Calculated properties

* rock-salt TmTe in Fm-3m, 4f electrons in the valence: PBE+U local spin moment on Tm 1.01 μB